Calculated properties

PBEsol with spin-orbit coupling predicts that CaAs3 (P-1) has a signed inversion gap at the PBEsol level (positive if normal, negative if inverted) of -0.59 eV.